cubic SrTiO<sub>3</sub> [Pm-3m], brittle cleavage parallel to the (111) crystallographic plane, cubic perovskite, a cut that splits one atomic plane's atoms between the two sides, O outermost on one side and Sr and O on the other
functional: r2SCAN
remark: in r2SCAN the structure is unstable, or nearly so, even before it's strained; this cut was chosen for its relaxed work, and a flat one may break fewer bonds
cohesive stress at a rigid separation of 0.15 Å: 18.5 GPa
cohesive stress at a rigid separation of 0.3 Å: 29.3 GPa
cohesive stress at a rigid separation of 0.45 Å: 34.3 GPa
cohesive stress at a rigid separation of 0.6 Å: 35.2 GPa
cohesive stress at a rigid separation of 0.8 Å: 33.0 GPa
cohesive stress at a rigid separation of 1.05 Å: 27.9 GPa

cubic InAs [F-43m], brittle cleavage parallel to the (100) crystallographic plane, cleaved between atomic layers 1.53 Å apart, one surface In-terminated and the other As-terminated
functional: r2SCAN
cohesive stress at a rigid separation of 0.15 Å: 6.46 GPa
cohesive stress at a rigid separation of 0.3 Å: 11.5 GPa
cohesive stress at a rigid separation of 0.45 Å: 15.5 GPa
cohesive stress at a rigid separation of 0.6 Å: 18.1 GPa
cohesive stress at a rigid separation of 0.8 Å: 19.5 GPa
cohesive stress at a rigid separation of 1.05 Å: 17.7 GPa